Calculated properties

compound; functional; remark; result
abstraction reaction of Al(CH₃CH(CH₃)O)(CH₃)₂ with O in the gas phase, yielding Al(CH₃CH(CH₂)O)(CH₃)₂ and OH; transition-state theory with Eckart tunneling on r²SCAN-D4//ωB97X-D3(BJ); "in ωB97M-V at 300 °C it's limited by collisions, so only an upper bound; overstated, as the saddle lies below the reactants; the pair may be trapped as a complex"; "log10 of the high-pressure-limit rate constant (cm³ molecule⁻¹ s⁻¹) at 100 °C -9.2; log10 of the high-pressure-limit rate constant (cm³ molecule⁻¹ s⁻¹) at 200 °C -9.2; log10 of the high-pressure-limit rate constant (cm³ molecule⁻¹ s⁻¹) at 300 °C -9.1; log10 of the high-pressure-limit rate constant (cm³ molecule⁻¹ s⁻¹) at 400 °C -9.1"
the gas-phase ligand exchange PtF6 + SiH2Cl2 → PtClF5 + SiH2ClF; transition-state theory with Eckart tunneling on ωB97M-V//ωB97X-D3(BJ); "not checked against measurements; in ωB97M-V at 300 °C it's limited by collisions, so only an upper bound; a lower saddle may exist; overstated, as the saddle lies below the reactants; strong spin-orbit coupling is left out"; "log10 of the high-pressure-limit rate constant (cm³ molecule⁻¹ s⁻¹) at 100 °C -9.6; log10 of the high-pressure-limit rate constant (cm³ molecule⁻¹ s⁻¹) at 200 °C -9.5; log10 of the high-pressure-limit rate constant (cm³ molecule⁻¹ s⁻¹) at 300 °C -9.5; log10 of the high-pressure-limit rate constant (cm³ molecule⁻¹ s⁻¹) at 400 °C -9.5"
the gas-phase oxidative addition TaHCp2 + N2H4 → TaH(NH2)2Cp2; transition-state theory with Eckart tunneling on PW6B95-D3(BJ)//ωB97X-D3(BJ); "the same calculation in ωB97M-V missed its lab check on rates; needs a change of spin, so may be far slower; may be far slower at low pressure; a path in another spin may be far faster; strong spin-orbit coupling is left out"; "decadic logarithm of the infinite-pressure rate coefficient in cm³ s⁻¹ molecule⁻¹ for the triplet route at 100 °C -31.6; decadic logarithm of the infinite-pressure rate coefficient in cm³ s⁻¹ molecule⁻¹ for the triplet route at 200 °C -29.1; decadic logarithm of the infinite-pressure rate coefficient in cm³ s⁻¹ molecule⁻¹ for the triplet route at 300 °C -26.8; decadic logarithm of the infinite-pressure rate coefficient in cm³ s⁻¹ molecule⁻¹ for the triplet route at 400 °C -25.0"
the gas-phase protolysis CrO2Cl2 + CH3CH(CH3)OH → CrO2(CH3CH(CH3)O)Cl + HCl; transition-state theory with Eckart tunneling on CCSD(T)//ωB97X-D3(BJ); "the same calculation in ωB97M-V missed its lab check on rates; its basis overbinds saddles with such heavy atoms, so the barrier is probably too low"; "log10 of the high-pressure-limit rate constant (cm³ molecule⁻¹ s⁻¹) at 100 °C -21.4; log10 of the high-pressure-limit rate constant (cm³ molecule⁻¹ s⁻¹) at 200 °C -20.2; log10 of the high-pressure-limit rate constant (cm³ molecule⁻¹ s⁻¹) at 300 °C -19.4; log10 of the high-pressure-limit rate constant (cm³ molecule⁻¹ s⁻¹) at 400 °C -18.8"
protonolysis reaction Ti(NH₂)Br₃(g) + NH₃(g) → Ti(NH₂)₂Br₂(g) + HBr(g); transition-state theory with Eckart tunneling on CCSD(T)//ωB97X-D3(BJ); "the same calculation in ωB97M-V missed its lab check on rates; its basis overbinds saddles with such heavy atoms, so the barrier is probably too low"; "log10 of the high-pressure-limit rate constant (cm³ molecule⁻¹ s⁻¹) at 100 °C -22.6; log10 of the high-pressure-limit rate constant (cm³ molecule⁻¹ s⁻¹) at 200 °C -20.8; log10 of the high-pressure-limit rate constant (cm³ molecule⁻¹ s⁻¹) at 300 °C -19.5; log10 of the high-pressure-limit rate constant (cm³ molecule⁻¹ s⁻¹) at 400 °C -18.7"
metathesis reaction InCl₃ + SiF₄ → InCl₂F + SiClF₃ in the gas phase; transition-state theory with Eckart tunneling on PBE0-D3(BJ)//ωB97X-D3(BJ); "not checked against measurements; part of the path wasn't followed, so the barrier may be higher"; "log10 of the high-pressure-limit rate constant (cm³ molecule⁻¹ s⁻¹) at 100 °C -23.6; log10 of the high-pressure-limit rate constant (cm³ molecule⁻¹ s⁻¹) at 200 °C -21.2; log10 of the high-pressure-limit rate constant (cm³ molecule⁻¹ s⁻¹) at 300 °C -19.9; log10 of the high-pressure-limit rate constant (cm³ molecule⁻¹ s⁻¹) at 400 °C -19.0"
the gas-phase ligand exchange WH3(O)F + SiH4 → WH4(O) + SiH3F; transition-state theory with Eckart tunneling on PW6B95-D3(BJ)//ωB97X-D3(BJ) (ωB97X-V for some structures); not checked against measurements; "log10 of the high-pressure-limit rate constant (cm³ molecule⁻¹ s⁻¹) at 100 °C -20.7; log10 of the high-pressure-limit rate constant (cm³ molecule⁻¹ s⁻¹) at 200 °C -19.1; log10 of the high-pressure-limit rate constant (cm³ molecule⁻¹ s⁻¹) at 300 °C -18.1; log10 of the high-pressure-limit rate constant (cm³ molecule⁻¹ s⁻¹) at 400 °C -17.3"
metathesis reaction SiH₂Br₂ + AlH₃ → SiH₃Br + AlH₂Br in the gas phase; transition-state theory with Eckart tunneling on PW6B95-D3(BJ)//ωB97X-D3(BJ); "not checked against measurements; overstated, as the saddle lies below the reactants"; "log10 of the high-pressure-limit rate constant (cm³ molecule⁻¹ s⁻¹) at 100 °C -12.3; log10 of the high-pressure-limit rate constant (cm³ molecule⁻¹ s⁻¹) at 200 °C -12.5; log10 of the high-pressure-limit rate constant (cm³ molecule⁻¹ s⁻¹) at 300 °C -12.6; log10 of the high-pressure-limit rate constant (cm³ molecule⁻¹ s⁻¹) at 400 °C -12.7"